First-principles data

compound & case & theory & remark & result \\
\hline
chlorinated (-111) face of monoclinic-phase HfO2 with 2.3 singly coordinated and 6.9 bridging Cl ligands per nm² & reaction Cl* + MoF6 → F* + MoF5Cl, cell footprint 1.31 nm², gas pressure set to 10 Pa & transition-state theory on HSE06-D3(BJ)//r2SCAN+rVV10 & r2SCAN+rVV10 missed its lab check on sticking probabilities; includes the strain of a crowded layer; the saddle covers only part of the step & log10 of the site-normalised net rate (s⁻¹) at 150 °C, parallel reactions not considered -7.7; log10 of the site-normalised net rate (s⁻¹) at 250 °C, parallel reactions not considered -6.4; log10 of the site-normalised net rate (s⁻¹) at 350 °C, parallel reactions not considered -5.5; log10 of the site-normalised net rate (s⁻¹) at 450 °C, parallel reactions not considered -4.8 \\
native oxide of tungsten, modeled as amorphous WO3 with 4.1 OH per nm² & reaction Mo(NMe2)4 → Mo(NMe2)3* + NMe2* (Mo(NMe2)4 = tetrakis(dimethylamido)molybdenum), supercell area of 1.46 nm² & optB88-vdW//r2SCAN+rVV10 & not checked against measurements; one patch of a glass that a learned potential made & reaction energy before product desorption, relative to the separated reactants -2.23 eV \\
W(110) (clean surface) & (tert-butylimido)tris(dimethylamido)tantalum adsorbed on a full inhibitor layer of butanethiol (bound by BuSH → C4H9S* + ½ H2; 6.1 per nm²), less one molecule per cell,, supercell area of 1.48 nm² & optB88-vdW//r2SCAN+rVV10 & not checked against measurements; the reference layer relaxed to a lower form & molecular E_ads, negative for exothermic adsorption -0.97 eV \\
a-Al2O3 slab with 7.2 surface OH per nm² & reaction O-H* + WF6 → O-WF5* + HF at a full inhibitor layer of (dimethylamino)trimethylsilane (bound by SiMe3(NMe2) + H* → SiC3H9* + C2H7N; 2.7 per nm²), supercell area of 1.11 nm² & HSE06-D3(BJ)//r2SCAN+rVV10 & not checked against measurements; one patch of a glass that a learned potential made; the slab has a lower form & saddle-point energy relative to the isolated reactants 1.16 eV; activation barrier from the adsorbed state 1.62 eV; increase in TS energy caused by the inhibitor, relative to the uninhibited surface, each at its best site 1.86 eV; reaction energy before product desorption, relative to the separated reactants 0.51 eV; ΔE_rxn (separated reactants → separated products) -0.01 eV \\